ZrCl4 adsorbed on bare Cu(100), coverage 0.99 per nm², intact / rev-vdW-DF2 / shortest bond from adsorbate Zr to surface Cu 2.45 Å